DFT results

formula & system & theory & remark & result \\
\hline
wurtzite AlN with O on 6.25% of the anion sites and compensating vacancies on 2.08% of the cation sites & (0001) film at +3% biaxial strain, Al47N45O3 cell & r2SCAN+rVV10 & not checked against measurements & static permittivity perpendicular to c (at fixed strain) 8.07; static permittivity along c (at fixed strain) 10.18 \\
wurtzite ZnO with Mg on 8.33% of the cation sites & stress-free, one quasi-random Zn44Mg4O48 cell & DFT (PBEsol) & not checked against measurements & static permittivity perpendicular to c (at fixed strain) 9.37; static permittivity along c (at fixed strain) 10.28 \\
wurtzite-structure AlN containing 8.33 at.% calcium and 8.33 at.% titanium relative to total cations & (0001) film, in-plane biaxial strain +2%, a single quasi-random Al$_{40}$Ca$_4$Ti$_4$N$_{48}$ configuration & DFT (PBEsol) & not checked against measurements & static permittivity perpendicular to c (at fixed strain) 9.99; static permittivity along c (at fixed strain) 12.90 \\
wurtzite-structure AlN containing 8.33 at.% magnesium and 8.33 at.% titanium relative to total cations & (0001) film, in-plane biaxial strain -2%, a single quasi-random Al$_{40}$Mg$_4$Ti$_4$N$_{48}$ configuration & r2SCAN meta-GGA & not checked against measurements & static permittivity perpendicular to c (at fixed strain) 8.29; static permittivity along c (at fixed strain) 10.33 \\
wurtzite Al0.75Sc0.25N with Mg on 8.33% of the cation sites and Hf on 8.33% of the cation sites & stress-free, one quasi-random Al28Sc12Hf4Mg4N48 cell & HSE06 hybrid DFT & - & static permittivity perpendicular to c (at fixed strain) 9.30; static permittivity along c (at fixed strain) 13.58 \\
wurtzite-structure AlN containing 8.33 at.% magnesium and 8.33 at.% hafnium relative to total cations & (0001) film, in-plane biaxial strain 0%, a single quasi-random Al$_{40}$Mg$_4$Hf$_4$N$_{48}$ configuration & DFT-LDA & not checked against measurements & static permittivity perpendicular to c (at fixed strain) 8.66; static permittivity along c (at fixed strain) 11.28 \\
wurtzite Al0.83Sc0.17N with Y on 16.7% of the cation sites & stress-free, one quasi-random Al32Sc8Y8N48 cell & DFT-LDA & - & static permittivity perpendicular to c (at fixed strain) 10.38; static permittivity along c (at fixed strain) 13.63 \\
wurtzite-structure AlN containing 8.33 at.% gallium and 8.33 at.% lutetium relative to total cations & unstressed, disorder represented by a single Al$_{40}$Ga$_4$Lu$_4$N$_{48}$ quasirandom cell & r2SCAN meta-GGA & - & static permittivity perpendicular to c (at fixed strain) 8.39; static permittivity along c (at fixed strain) 9.90 \\
wurtzite-structure GaN containing 16.7 at.% strontium and 16.7 at.% germanium relative to total cations & unstressed, disorder represented by a single Ga$_{32}$Sr$_8$Ge$_8$N$_{48}$ quasirandom cell & r2SCAN+rVV10 & not checked against measurements; linear only in small fields & static permittivity perpendicular to c (at fixed strain) 11.57; static permittivity along c (at fixed strain) 16.17 \\
wurtzite-structure GaN containing 16.7 at.% zinc and 16.7 at.% hafnium relative to total cations & (0001) film, in-plane biaxial strain 0%, a single quasi-random Ga$_{32}$Zn$_8$Hf$_8$N$_{48}$ configuration & r2SCAN+rVV10 & not checked against measurements & static permittivity perpendicular to c (at fixed strain) 10.72; static permittivity along c (at fixed strain) 13.39 \\
wurtzite-type ZnS with cadmium substituted on 25% of the cation sites & unstressed, disorder represented by a single Zn$_{36}$Cd$_{12}$S$_{48}$ quasirandom cell & HSE06 hybrid DFT & not checked against measurements & static permittivity perpendicular to c (at fixed strain) 8.31; static permittivity along c (at fixed strain) 8.85; optical permittivity perpendicular to c 5.10; optical permittivity along c 5.18 \\
wurtzite-structure AlN containing 8.33 at.% beryllium and 8.33 at.% silicon relative to total cations & unstressed, disorder represented by a single Al$_{40}$Be$_4$Si$_4$N$_{48}$ quasirandom cell & HSE06 hybrid DFT & - & static permittivity perpendicular to c (at fixed strain) 8.12; static permittivity along c (at fixed strain) 9.72 \\